{"formula": "LaTaFeSn2", "sg": "Cmme", "case": "1 + 1 superlattice", "xc": "WC", "density of states N(E) averaged over approximately E_F ± 0.4 eV [states/eV per atom]": 0.710, "spin polarization near the Fermi level [%]": -7.56, "largest local spin magnetic moment μ_spin [μB]": 2.695}
{"formula": "CoPtCu", "sg": "C2/m", "xc": "PBEsol", "total magnetic moment per atom [μB per atom]": 0.63}
{"formula": "SrCu2O2", "sg": "I41/amd", "xc": "HSE06", "V/N [A^3/atom]": 14.9}
{"formula": "ScInNb2O8", "sg": "P21", "case": "superlattice with 2/2 periodicity", "xc": "r2SCAN", "remark": "doubtful", "conduction-band effective mass [m₀]": 1.58}